Compound	Space group	System	Method	Remark	Result
LaTi3	Cmmm	-	HSE06 hybrid DFT	doubtful: it relaxed to a cell whose proportions differ from the given one's by over 8%	N(E) within ~0.2 eV of E_F 0.773 states/eV per atom; mean Fermi velocity ⟨v_F⟩ 3.169 10⁵ m/s
rocksalt mercury oxide	-	-	r²SCAN+rVV10	-	N(E) within ~0.2 eV of E_F 0.369 states/eV per atom; mean Fermi velocity ⟨v_F⟩ 3.033 10⁵ m/s
L12 Pt3In	Pm-3m	ε_[001] = +3.6%, uniaxial	vdW-DF3-opt1	-	N(E) within ~0.2 eV of E_F 0.786 states/eV per atom; mean Fermi velocity ⟨v_F⟩ 3.796 10⁵ m/s; uniaxial stress (+ tensile, − compressive) 5.366 GPa
RhCu3	Cmmm	-	TM	-	N(E) within ~0.2 eV of E_F 0.711 states/eV per atom; mean Fermi velocity ⟨v_F⟩ 3.880 10⁵ m/s
LaPt2Ge2	I4/mmm	on the lattice of LaNi2Ge2	HSE06 hybrid DFT	-	N(E) within ~0.2 eV of E_F 0.473 states/eV per atom
CaZnGe	P4/nmm	-	DFT (PBEsol)	-	N(E) within ~0.2 eV of E_F 0.190 states/eV per atom; Hill-averaged shear modulus G_H 37.91 GPa; modulus of elasticity (Hill average) 93.19 GPa; C11 115.8 GPa; C12 20.62 GPa; C13 36.32 GPa
rhodium aluminide	P42/mmc	-	AM05	-	N(E) within ~0.2 eV of E_F 0.674 states/eV per atom
TiRuRhMg	F-43m	same cell size and shape as TiRuRhIn	DFT-LDA	-	N(E) within ~0.2 eV of E_F 0.659 states/eV per atom; mean Fermi velocity ⟨v_F⟩ 4.570 10⁵ m/s